DFT results

When a (100) slab of Ni₃Si (trinickel silicide) (space group I4/mmm, tetragonal) (7.0 Å film) is calculated with hybrid DFT (HSE06) (remark: doubtful: it includes the strain energy of another functional's geometry), the surface energy is 2.12 J/m^2.
We ran DFT (r2SCAN) on ScHfIr₂(100) surface (space group I4/mmm, tetragonal) (6.6 Å film) and found that its surface energy is 1.98 J/m^2.
We ran r2SCAN+SOC on Hf₃RuPd₂(110) surface (space group P4/mmm, tetragonal) (9.0 Å film) (remark: doubtful: it includes the strain energy of another functional's geometry) and found that its surface energy is 1.72 J/m^2.
We ran PBEsol+D3(BJ) on MgHg₂Zn₂Se₅(100) surface (space group I-4m2, tetragonal) (4.2 Å film) (remark: doubtful: it includes the strain energy of another functional's geometry) and found that its surface energy is 0.47 J/m^2.
When Mg₂Zn₃Se₂Te₃(11-20) surface (space group R3m, rhombohedral) (8.5 Å film) is calculated with HISS+SOC (remark: doubtful: it includes the strain energy of another functional's geometry), the surface energy is 0.32 J/m^2.
When the (110) surface of ThNiSi (space group I41md) (10.0 Å film) is calculated with DFT-PBEsol, the surface energy is 1.71 J/m^2.
When the (110) surface of RbHgF2Br (space group P21/m) (11.7 Å film) is calculated with DFT-PBEsol, the surface energy is 0.11 J/m^2.
When the (101) surface of ScZrSe (space group P4/nmm) (10.4 Å film) is calculated with WC (remark: doubtful: it includes the strain energy of another functional's geometry), the surface energy is 1.76 J/m^2.